Compound  Symmetry  System  Method  Remark  Result
NbRu2NiAl2(010) slab  Amm2  8.4 Å film  LDA  -  electronic DOS in a window of about ±0.2 eV centered on the Fermi energy 0.630 states/eV per atom
V5MnRu4(110) slab  P4/mmm  8.3 Å film  PBEsol  -  electronic DOS in a window of about ±0.2 eV centered on the Fermi energy 0.939 states/eV per atom
Sr2CoCuP2  P-6m2  -  HSE12s  doubtful: the run may have ended in a false, metastable or unconverged electronic or spin state  electronic DOS in a window of about ±0.2 eV centered on the Fermi energy 0.111 states/eV per atom; spin polarization ratio near the Fermi energy -47.74 %; maximum site-projected spin moment 2.080 μ_B
PtPdZn4(110) slab  C2/m  13.4 Å film  HSE06  -  electronic DOS in a window of about ±0.2 eV centered on the Fermi energy 0.263 states/eV per atom
BaMg2AgSi(100) slab  I4mm  6.8 Å film  HSEsol  -  electronic DOS in a window of about ±0.2 eV centered on the Fermi energy 0.516 states/eV per atom
Mg4IrRh3  R-3m  -  BEEF-vdW  -  electronic DOS in a window of about ±0.2 eV centered on the Fermi energy 0.668 states/eV per atom
Hf4CN3  P4/mmm  (110) surface, 11.3 Å film  MS0  -  electronic DOS in a window of about ±0.2 eV centered on the Fermi energy 0.268 states/eV per atom
Zr4CSb2As  -  (11-20) slab, about 7 Å thick, with Bi for the outermost Sb  r2SCAN  -  electronic DOS in a window of about ±0.2 eV centered on the Fermi energy 0.574 states/eV per atom
ScAuZnAl  -  (110) slab, about 9 Å thick, with Cd for the outermost Zn  WC  -  electronic DOS in a window of about ±0.2 eV centered on the Fermi energy 0.411 states/eV per atom
Zr2FeSi2(100) slab  P4/mbm  12.3 Å film  optB88-vdW  -  electronic DOS in a window of about ±0.2 eV centered on the Fermi energy 0.679 states/eV per atom
LaGa3(010) slab  C2/m  10.6 Å film  LDA  -  electronic DOS in a window of about ±0.2 eV centered on the Fermi energy 0.418 states/eV per atom
TiTa(100) slab  Cmmm  9.3 Å film  PBEsol  -  electronic DOS in a window of about ±0.2 eV centered on the Fermi energy 1.748 states/eV per atom
AgGa4Al3  C2/m  -  r2SCAN+SOC  -  electronic DOS in a window of about ±0.2 eV centered on the Fermi energy 0.372 states/eV per atom
BaPdP  I41md  -  TM  -  electronic DOS in a window of about ±0.2 eV centered on the Fermi energy 0.590 states/eV per atom
LaIr2Al2  -  (100) slab, about 8 Å thick (on the ordered crystal's own axes), with Cd for the outermost Al  HISS  -  electronic DOS in a window of about ±0.2 eV centered on the Fermi energy 0.350 states/eV per atom
Ru4Ir4Ni  I4/mmm  -  HSE06  -  electronic DOS in a window of about ±0.2 eV centered on the Fermi energy 0.639 states/eV per atom